Computed values

Calculations on the 121Sb Mössbauer spectrum of Ta4C2SbP (space group P-6m2) with r²SCAN yield an isomer shift (IS) at the Sb site relative to InSb of 1.04 mm/s, an electric quadrupole interaction parameter eQV_zz for antimony of 4.79 mm/s, an EFG tensor eigenvalue Vzz for Sb of -10.9 ×10²¹ V/m² and a quadrupole asymmetry parameter for antimony of 0.00.